r2SCAN meta-GGA predicts that MgCd4O5 (I4/mmm) has an elastic stiffness constant C11 of 233 GPa, an elastic stiffness constant C12 of 107 GPa, an elastic stiffness constant C13 of 110 GPa, an elastic stiffness constant C33 of 225 GPa, an elastic stiffness constant C44 of 59.5 GPa and an elastic stiffness constant C66 of 56.1 GPa.
r2SCAN meta-GGA predicts that Al8Cr4Er (I4/mmm, #139) has an elastic stiffness constant C11 of 237 GPa, an elastic stiffness constant C12 of 29.8 GPa, an elastic stiffness constant C13 of 41.6 GPa, an elastic stiffness constant C33 of 190 GPa, an elastic stiffness constant C44 of 88.4 GPa and an elastic stiffness constant C66 of 75.2 GPa.